Calculated properties

According to binary-encounter-Bethe (BEB) theory on G0W0 levels//ωB97X-D3(BJ), gaseous ZnCl(OCH2CF3) (name: chloro(2,2,2-trifluoroethoxo)zinc) (remark: not checked against measurements) has a total electron-impact ionization cross section at 100 eV of 14.7 Å², a total electron-impact ionization cross section at 200 eV of 13.0 Å², a total electron-impact ionization cross section at 500 eV of 8.56 Å² and a total electron-impact ionization cross section at 1000 eV of 5.47 Å².